Computed values

According to HSE06, the N_{P}-V_{P} complex in zinc-blende InP (charge 0, spin 1/2, about C1 symmetry, nucleus: In with 3 P at 2.58 to 2.66 Å and 1 In at 3.24 Å, 4.24 Å from the atom with the most spin) (remark: this charge is never the stable one; the isotropic part lacks core polarization) has a smallest-magnitude principal value of the ¹¹⁵In hyperfine tensor of 784 MHz, an indium-115 hyperfine tensor eigenvalue with the second-largest absolute value of 788 MHz and a largest-magnitude principal component of the indium-115 hyperfine interaction of 850 MHz.
At the HSE06 level, the Ge_{In}-Mg_{In} complex in bixbyite In2O3 (charge +1, spin 1/2, on the In site with 6 O at a mean 2.18 Å and the In site with 6 O at a mean 2.19 Å, about C1 symmetry, nucleus: In with 5 O at 2.09 to 2.19 Å, 2.6 Å from the atom with the most spin) (remark: a lower, rearranged state exists; the isotropic part lacks core polarization) shows a smallest-magnitude principal value of the ¹¹⁵In hyperfine tensor of -185 MHz, an indium-115 hyperfine tensor eigenvalue with the second-largest absolute value of -188 MHz and a largest-magnitude principal component of the indium-115 hyperfine interaction of -190 MHz.
At the HSE06 level, Ga on Sn's site next to In on Sn's site in rutile SnO2 (P42/mnm) (charge -1, spin 1/2, about Cs symmetry, nucleus: In with 6 O at 2.11 to 2.28 Å, part of the defect, 2.28 Å from the atom with the most spin) (remark: the isotropic part lacks core polarization) shows a smallest-magnitude principal value of the ¹¹⁵In hyperfine tensor of -52.1 MHz, an indium-115 hyperfine tensor eigenvalue with the second-largest absolute value of -52.8 MHz and a largest-magnitude principal component of the indium-115 hyperfine interaction of -58.6 MHz.